DFT-r2SCAN predicts that Ba2CuAl2 in R-3m, #166 has a density of 3.954 g/cm³, a mean distance to the nearest neighbour of 2.899 Å, a lattice constant a of 4.276 Å, a lattice constant c of 31.21 Å and a mean distance from the Cu site to its 6 nearest neighbours of 2.544 Å.
DFT-HSE06 predicts that KRbCl2F2 in Cmcm has a density of 2.648 g/cm³, a mean distance to the nearest neighbour of 2.404 Å, a lattice constant a of 5.544 Å, a lattice constant b of 19.02 Å, a lattice constant c of 5.553 Å and a mean distance from Rb to its 5 nearest neighbours of 2.793 Å.
r²SCAN+D3(BJ) gives ordered Si0.5Ge0.5S2 in P21, #4 a density of 2.688 g/cm³, a mean distance to the nearest neighbour of 2.146 Å, a lattice constant a of 5.908 Å, a lattice constant b of 7.970 Å, a lattice constant c of 6.163 Å and a β of the conventional cell of 102.9 °.
DFT-r2SCAN predicts that V4Ni in C2/m, #12 has a density of 6.938 g/cm³, a mean distance to the nearest neighbour of 2.452 Å, a lattice constant a of 11.98 Å, a lattice constant b of 4.280 Å, a lattice constant c of 2.467 Å and a β of the conventional cell of 96.81 °.
DFT-PBEsol predicts that akimotoite (MgSiO3) in R-3 has a density of 3.773 g/cm³, a mean distance to the nearest neighbour of 1.818 Å, a lattice constant a of 4.748 Å, a lattice constant c of 13.58 Å and a mean distance from Si to its 6 nearest neighbours of 1.803 Å. In the lab, it shows a density of 3.807 g/cm³ (ilmenite, 298 K) and a = 4.735, c = 13.576 Å (akimotoite (ilmenite type), 298 K, after decompression from high-pressure run).
DFT-r2SCAN gives La2AuAl7 in P-4m2, #115 a density of 5.263 g/cm³, a mean distance to the nearest neighbour of 2.741 Å, a lattice constant a of 4.355 Å, a lattice constant c of 11.04 Å and a mean distance from the La site to its 16 nearest neighbours of 3.425 Å.
DFT-r2SCAN predicts that ZnIn2O4 in Imma has a density of 6.738 g/cm³, a mean distance to the nearest neighbour of 2.094 Å, a lattice constant a of 6.252 Å, a lattice constant b of 6.381 Å, a lattice constant c of 8.871 Å and a mean distance from the In site to its first shell of neighbours of 2.128 Å.
DFT-r2SCAN gives PtRh2Ga in Cmmm, #65 a density of 13.80 g/cm³, a mean distance to the nearest neighbour of 2.684 Å, a lattice constant a of 5.576 Å, a lattice constant b of 7.293 Å, a lattice constant c of 2.784 Å and a mean distance from the Ga site to its 12 nearest neighbours of 2.718 Å.
DFT-HSE06 gives Cs2HgTe in Fm-3m a density of 5.276 g/cm³, a mean distance to the nearest neighbour of 3.930 Å, a lattice constant a of 9.077 Å and a mean distance from the Cs site to its 8 nearest neighbours of 3.930 Å.
DFT-r2SCAN predicts that NbMoB2 in Amm2, #38 has a density of 8.071 g/cm³, a mean distance to the nearest neighbour of 2.111 Å, a lattice constant a of 3.119 Å, a lattice constant b of 3.227 Å, a lattice constant c of 8.606 Å and a mean distance from the Nb site to its 7 nearest neighbours of 2.402 Å.
DFT-HSE06 predicts that Ba2SeSI2 in C2, #5 has a density of 4.556 g/cm³, a mean distance to the nearest neighbour of 2.984 Å, a mean distance from S to its nearest neighbour of 2.240 Å and a mean distance from Se to its nearest neighbour of 2.240 Å.
DFT-r2SCAN predicts that HfIn2Zn in I-4m2, #119 has a density of 9.658 g/cm³, a mean distance to the nearest neighbour of 2.929 Å, a lattice constant a of 4.142 Å, a lattice constant c of 9.489 Å and a mean distance from the Zn site to its 12 nearest neighbours of 3.076 Å.
DFT-HSE06 predicts that Ba2Ag2Cd2S5 in C2/m, #12 has a density of 5.237 g/cm³, a mean distance to the nearest neighbour of 2.644 Å, a lattice constant a of 14.39 Å, a lattice constant b of 4.227 Å, a lattice constant c of 9.778 Å and a β of the conventional cell of 111.0 °.
DFT-r2SCAN gives CuAgZnSnS4 in I-4, #82 a density of 4.712 g/cm³, a mean distance to the nearest neighbour of 2.349 Å, a lattice constant a of 5.504 Å, a lattice constant c of 11.26 Å, a mean distance from Cu to its 4 nearest neighbours of 2.294 Å and a mean distance from Ag to its 4 nearest neighbours of 2.523 Å.
DFT-r2SCAN predicts that Ca2La4Pb2ON in I4/mmm, #139 has a density of 6.996 g/cm³, a mean distance to the nearest neighbour of 2.702 Å, a lattice constant a of 7.195 Å, a lattice constant c of 9.905 Å and a mean distance from the Pb site to its 12 nearest neighbours of 3.566 Å.
DFT-r2SCAN gives Ru2Ti3Al in Amm2, #38 a density of 6.863 g/cm³, a mean distance to the nearest neighbour of 2.613 Å, a lattice constant a of 4.351 Å, a lattice constant b of 4.356 Å, a lattice constant c of 9.517 Å and a mean distance from Al to its 14 nearest neighbours of 2.887 Å.
DFT-r2SCAN predicts that Li4AgAu3S4 in C2/m, #12 has a density of 6.179 g/cm³, a mean distance to the nearest neighbour of 2.376 Å, a lattice constant a of 12.72 Å, a lattice constant b of 6.691 Å, a lattice constant c of 6.062 Å and a β of the conventional cell of 117.1 °.
DFT-r2SCAN gives TiGeO4 in I-4m2 a density of 4.652 g/cm³, a mean distance to the nearest neighbour of 1.894 Å, a lattice constant a of 3.702 Å, a lattice constant c of 9.611 Å and a mean distance from the Ge site to its 6 nearest neighbours of 1.890 Å.
DFT-r2SCAN gives MgCd3HgSe5 in R3m a density of 5.581 g/cm³, a mean distance to the nearest neighbour of 2.633 Å, a lattice constant a of 4.321 Å, a lattice constant c of 52.82 Å and a mean distance from the Se site to its 4 nearest neighbours of 2.645 Å.
DFT-r2SCAN predicts that NaCuMgSnSe4 in I-4 has a density of 4.249 g/cm³, a mean distance to the nearest neighbour of 2.525 Å, a lattice constant a of 5.923 Å, a lattice constant c of 12.15 Å and a mean distance from the Mg site to its 4 nearest neighbours of 2.579 Å.
DFT-r2SCAN gives ordered Sr2Zn0.5Mg0.5 in P4/mmm, #123 a density of 3.025 g/cm³, a mean distance to the nearest neighbour of 3.501 Å, a lattice constant a of 4.058 Å, a lattice constant c of 14.67 Å and a mean distance from the Mg site to its 8 nearest neighbours of 3.595 Å.
DFT-HSE06 predicts that PbS2 in Fd-3m, #227 has a density of 5.724 g/cm³, a mean distance to the nearest neighbour of 2.664 Å, a lattice constant a of 10.80 Å and a mean distance from the Pb site to its 6 nearest neighbours of 2.664 Å.
DFT-PBEsol predicts that CsLi2TeBr in I4mm, #107 has a density of 3.944 g/cm³, a mean distance to the nearest neighbour of 2.912 Å, a lattice constant a of 4.553 Å, a lattice constant c of 14.39 Å and a mean distance from the Br site to its 4 nearest neighbours of 2.696 Å.
DFT-r2SCAN predicts that LiMgP in P63mc, #186 has a density of 1.921 g/cm³, a mean distance to the nearest neighbour of 2.543 Å, a lattice constant a of 4.179 Å, a lattice constant c of 7.111 Å and a mean distance from the Mg site to its 10 nearest neighbours of 2.837 Å.
DFT-r2SCAN predicts that NaRhS2 in R-3m, #166 has a density of 4.492 g/cm³, a mean distance to the nearest neighbour of 2.509 Å, a lattice constant a of 3.609 Å, a lattice constant c of 18.69 Å and a mean distance from the Na site to its 6 nearest neighbours of 2.833 Å.
DFT-r2SCAN gives LaAgCdP2 in P3m1, #156 a density of 6.211 g/cm³, a mean distance to the nearest neighbour of 2.701 Å, a lattice constant a of 4.305 Å, a lattice constant c of 7.016 Å and a mean distance from the P site to its 7 nearest neighbours of 2.813 Å.
DFT-r2SCAN predicts that HfMo in Cmm2, #35 has a density of 12.35 g/cm³, a mean distance to the nearest neighbour of 2.696 Å, a lattice constant a of 3.285 Å, a lattice constant b of 4.914 Å, a lattice constant c of 13.72 Å and a mean distance from the Hf site to its first shell of neighbours of 3.101 Å.
DFT-r2SCAN gives MoZr2N in Immm, #71 a density of 7.250 g/cm³, a mean distance to the nearest neighbour of 2.137 Å, a lattice constant a of 3.341 Å, a lattice constant b of 3.984 Å, a lattice constant c of 10.06 Å and a mean distance from the Mo site to its 2 nearest neighbours of 1.992 Å.
DFT-r2SCAN gives Au4In2Sn3BiSb2 in I-42m, #121 a density of 9.812 g/cm³, a mean distance to the nearest neighbour of 2.888 Å, a lattice constant a of 6.747 Å, a lattice constant c of 13.58 Å, a mean distance from Sn to its 4 nearest neighbours of 2.888 Å and a mean distance from Bi to its 4 nearest neighbours of 3.054 Å.
DFT-PBEsol gives Nd2Ir3Pt in R-3m, #166 (remark: doubtful) a density of 16.29 g/cm³.
r²SCAN+D3(BJ) predicts that LaYO2BrI in Imm2, #44 has a density of 5.568 g/cm³, a mean distance to the nearest neighbour of 2.608 Å, a lattice constant a of 5.660 Å, a lattice constant b of 5.673 Å, a lattice constant c of 17.33 Å and a mean distance from Y to its 4 nearest neighbours of 2.231 Å.
DFT-PBEsol predicts that LuCuO2 in P63/mmc, #194 has a density of 7.806 g/cm³, a mean distance to the nearest neighbour of 1.915 Å, a lattice constant a of 3.422 Å, a lattice constant c of 11.35 Å and a mean distance from the Lu site to its 6 nearest neighbours of 2.226 Å.